Simulation summary

When Fe3In2 (R-3m) is calculated with DFT (r2SCAN), the largest atomic moment is 2.70 μB, the magnetisation is 1.07 T, the size of the spin polarisation at Fermi level is 47 % and the lead of parallel spins over the best other order is 13 meV per magnetic atom.

We ran DFT (r2SCAN) on Ir2Pd (P-3m1) and found that its volume is 14.4 Å³/atom.

We ran DFT (r2SCAN) on the (1 0 1) AgZn2GaSe4 surface (I-42m) and found that its surface energy is 0.45 J/m2.

When AuCd5 (P-62m) is calculated with DFT (r2SCAN), the elongation of the equilibrium shape is 1, the flatness of the equilibrium shape is 1.47, the share of the equilibrium shape on its main form of face is 33 %, the mean surface energy of the equilibrium shape is 0.53 J/m², the formation energy of a 5 nm particle is 0.009 eV per atom and the sphericity of the equilibrium shape is 0.93.